formula  space group  case  method  result
Ge8H19AlCl2N2  P21  -  rev-vdW-DF2  hole effective mass mh* harmonically averaged over directions 2.398 m_e
FeNi2Te4  C2/m, #12  -1% biaxial strain in the (100) plane  GGA-PBEsol  total magnetic moment per atom 0.00 μB per atom
Mg2Y3  P4/mmm, #123  at 6 GPa  HSE  near-Fermi-level density of states (DOS, window half-width ≈ 0.2 eV) 0.803 states/eV per atom
La4In5Te13  Pbam, #55  -  SevenNet-0 (machine-learned potential)  ΔEf -0.90 eV per atom